| Formula | Symmetry | System | Functional | Result |
|---|---|---|---|---|
| Hf4Mn2Ir4NiPtAl4 | No. 121 | - | DFT-r2SCAN | calculated VBM–CBM gap 0.00 eV |
| Ca4PbTe5(100) | No. 139 | 9.0 Å film | vdW-DF2 | ionization potential (IP) 4.86 eV |
| Sr3La3Si4 | No. 5 | neutral vacancy on the Sr sublattice (12-fold site), 30-atom cell | DFT-r2SCAN | density of electronic states g(E) within roughly 0.4 eV on either side of the Fermi level 0.678 states/eV per atom |
| Ca6PdSb2 | No. 189 | substitutional Bi impurity at the Sb site, 1 in 6 | DFT-r2SCAN | density of electronic states g(E) within roughly 0.4 eV on either side of the Fermi level 0.551 states/eV per atom |